We ran r2SCAN on the (110) BiNb₂O₈Sb surface (space group P2₁) and found that its E_surf is 0.84 J m⁻². We ran r2SCAN on Al₉Mg₂Nb₄Sc₃Zr₂ (space group R3m) and found that its max. atomic moment is 0.28 Bohr magnetons, its saturation magnetisation μ_0M_s is 0.04 T, its magnitude of the spin polarization at the Fermi level is 12 % and its ferromagnetic stabilization energy relative to the lowest competing magnetic order is 13 meV per magnetic atom. When Cs2SnF4 (space group Pnma) is calculated with r2SCAN, the density is 4.75 g/cm³, the signed distance to the hull of all other phases (positive above) is -13 meV atom⁻¹ and the atomization energy per atom is 3.93 eV per atom. When Bi14O16(SO2)(SO4)4 (space group C2) is calculated with HSE06, the calculated minimum direct band gap is 1.96 eV. We ran r2SCAN on the (111) surface of PbY8Ta3O21 (space group C2) (remark: perhaps lowered by a distortion) and found that its E_surf is 1.17 J m⁻². When C₂Hg₂Ta₃ (space group R-3m) is calculated with PBEsol, the mean atomic volume is 14.8 Å3/atom. When hcp Y (space group P63/mmc) (no spin) is calculated with r2SCAN, the density is 4.41 g/cm³, the atomization energy per atom is 4.08 eV per atom and the density of states at the Fermi energy is 1.822 per eV per atom. In the lab, Y (P63/mmc) shows a density of 4.457 g/cm³ (given as specific gravity) and a cohesive energy of 103 kcal/mol (298 K). When Nb₆Si₅ (space group Ibam) is calculated with r2SCAN, the mean atomic volume is 15.7 Å3/atom.